Computed values

Calculations on the surface reaction RuCl2(CO)3_ads → RuCl2(CO)2_ads + CO_ads on Ru(0001) with a Zn precoverage of 15.7 × 10¹⁴ atoms/cm² (1.02 nm² cell) with rev-vdW-DF2 (remark: this method missed its lab check on clean surfaces' barriers) yield an energy of the transition state relative to the gas-phase reactant of -1.05 eV and an energy of the transition state less that on the clean surface, both relative to the gas of 3.59 eV. Calculations on Ge<sub>3</sub>N<sub>4</sub> (germanium nitride) (P6<sub>3</sub>/m, no. 176) (β-Si3N4-type structure, in tension along [0001], other stresses relaxed) with DFT-r2SCAN yield a strain energy (at 15% tensile strain) of 242.1 meV/atom, a strain energy (at 17.5% tensile strain) of 308.2 meV/atom, a strain energy (at 20% tensile strain) of 375.7 meV/atom, a strain energy (at 22.5% tensile strain) of 442.7 meV/atom and a strain energy (at 25% tensile strain) of 507.2 meV/atom. With DFT (LDA), we obtain for P21/c ZrO<sub>2</sub> co-doped with 3.12% La on the cation sublattice and 1.56% H on the anion sublattice (stress-free, one quasi-random Zr31LaO63H cell) (remark: not checked against measurements) an energy relative to the polar Pca21 phase of -25.6 meV per formula unit. With r2SCAN+rVV10, we obtain for tetragonal SrTiO<sub>3</sub>(001) with TiO<sub>2</sub> termination, initially bare, after exchange of 7.4 O/nm², each for 2 F (1.21 nm² cell) (remark: a rebuilt layer, which a real surface needn't reach; from a provisional projection; the slab may be too thin) a mean ICOHP of the intact back bonds to O before the modification (surface Sr bonded to 1 F of the added atoms) of -0.57 eV and a mean ICOHP of the intact back bonds to O after the modification (surface Sr bonded to 1 F of the added atoms) of -0.55 eV. Calculations on free-standing GeO<sub>2</sub> in the rutile structure (P42/mnm, (110) slab, thickness = 6 cation layers) (2×1 cell, bare, doped with 2 N for O and 1 O vacancy per 36 Å² cell, dopants in the outermost cation layer) with r2SCAN on r2SCAN+rVV10 geometries (remark: not checked against measurements) yield a solution energy (taking up NH3 and giving off H2O) of 1.634 eV per N and a change on doping in the vacuum-level step (face near the dopants minus far face) of -0.33 eV. Calculations on the B<sub>i</sub> defect in V<sub>2</sub>AlC (vanadium aluminum carbide) (P6<sub>3</sub>/mmc, no. 194) (most stable site, B next to 3 Al and 3 V) with DFT-r2SCAN yield a Bader charge of B of -2.64 e and a Bader volume of B of 17.7 Å³. With DFT-r2SCAN, we obtain for an In atom (bonded to 6 O at 2.01 to 2.59 Å) in amorphous phase of In-Ga-Zn-O with 2:3:1 cation stoichiometry (defect-free, quenched sample 8) (remark: such values missed their lab check, which had only other elements; a learned potential made the glass) a quadrupole coupling C_Q of ¹¹⁵In of -254 MHz and a field-gradient asymmetry η of 0.80. With LAK on r2SCAN geometries, we obtain for an In atom (neighbours O at 2.08, 2.18, 2.19, 2.21 and 2.27 Å; H at 1.91 Å; nearest metal Ga at 3.11 Å; 1.91 Å from the defect) at an O vacancy holding two H (charge 0; as two H on metals; the missing O was bonded to 4 In; nearest metals In at 2.2 Å, In at 2.2 Å, In at 2.3 Å, In at 2.4 Å and Ga at 3.7 Å) in amorphous In-Ga-O with In:Ga = 2:1 (remark: such values missed their lab check, which had only other elements; a learned potential made the glass) a quadrupole coupling C_Q of ¹¹⁵In of 142 MHz and a field-gradient asymmetry η of 0.15. With PBEsol on HSE06 geometries, we obtain for S<sub>P</sub>–O<sub>P</sub> in zinc-blende indium phosphide (charge +1, spin 1/2, about Cs symmetry, nucleus: S with 4 In at 2.63 to 2.72 Å, part of the defect, 2.72 Å from the atom with the most spin) (remark: this charge is never the stable one; the isotropic part lacks core polarization) an isotropic ³³S hyperfine coupling a of 12.3 MHz and an axial ³³S hyperfine coupling b (A∥ = a + 2b) of 1.93 MHz. Calculations on an O atom (bonded to 3 Ga; to 2 Ga and 1 Zn without the defect; 3.57 Å from the defect) at an O vacancy holding one H (charge +1; as H on metal; the missing O was bonded to 2 Ga and 1 Zn; nearest metals Ga at 1.7 Å, Zn at 3.0 Å, Ga at 3.0 Å, Ga at 3.2 Å and Ga at 3.5 Å) in amorphous Ga-Zn oxide (Ga:Zn = 2:1) with HSE06 on r2SCAN geometries (remark: such values missed their lab check; a learned potential made the glass; includes a lasting rearrangement of the glass) yield a quadrupole coupling C_Q of ¹⁷O of 5.43 MHz. With rev-vdW-DF2, we obtain for an ordered monolayer of the sulfonic acid C4H10O3S (R-SO3H → RSO3* + ½ H2, R = butyl) on bare (110)-oriented NiAl surface (3.46 molecules per nm², 2 per cell) (remark: this kind of calculation missed its lab check) a monolayer thickness (from the uncoated surface's top atom to the molecules', not counting H) of 6.5 Å. Calculations on N on O's site next to interstitial H in cubic Y2O3 (Ia-3) (charge +1, spin 1/2, about C1 symmetry, nucleus: O with 4 Y at 2.17 to 2.35 Å, 4.6 Å from the atom with the most spin) with DFT-HSE06 (remark: this charge is never the stable one) yield a principal ¹⁷O hyperfine value (smallest in size) of -0.21 MHz, a principal ¹⁷O hyperfine value (middle in size) of -0.30 MHz, a principal ¹⁷O hyperfine value (largest in size) of -6.44 MHz and a core-polarization part of the isotropic ¹⁷O hyperfine coupling of 1.68 MHz. Calculations on SiH3(NMe2) adsorbed on hydroxylated monoclinic ZrO2(001), with 7.5 bridging OH per nm² (coverage 0.93 per nm², reacted: SiC2H10N (with H from the surface, on O and Zr)) with r2SCAN+rVV10 (remark: not checked against measurements; other products may be lower) yield a reactive adsorption energy from the gas (negative if exothermic) of -1.29 eV. Calculations on an O atom (bonded to 3 In and 1 Zn; 3.88 Å from the defect) at an O vacancy (charge +2; the missing O was bonded to 3 In; nearest metals In at 2.5 Å, In at 2.6 Å, In at 2.6 Å, In at 3.4 Å and In at 3.4 Å) in amorphous In-Zn-O with In:Zn = 5:1 with DFT-r2SCAN (remark: such values missed their lab check; a learned potential made the glass) yield a quadrupole coupling C_Q of ¹⁷O of 2.57 MHz and a field-gradient asymmetry η of 0.75. With DFT-HSE06, we obtain for Lu on Hf's site next to Ta on Hf's site in monoclinic HfO2 (P21/c) (charge +1, spin 1/2, about C1 symmetry, nucleus: Hf with 7 O at 2.03 to 2.29 Å, 2.14 Å from the atom with the most spin) (remark: the isotropic part lacks core polarization) an isotropic ¹⁷⁷Hf hyperfine coupling a of -18.2 MHz and an axial ¹⁷⁷Hf hyperfine coupling b (A∥ = a + 2b) of -0.81 MHz. Calculations on gaseous IrCp(vtms)(CO) (name: carbonyl(cyclopentadienyl)(vinyltrimethylsilane)iridium) with binary-encounter-Bethe (BEB) theory on Hartree-Fock orbitals with an ωB97M-V threshold (remark: not checked against measurements) yield a peak total electron-impact ionization cross section of 35.1 Å² and an electron energy at the peak of the ionization cross section of 76 eV.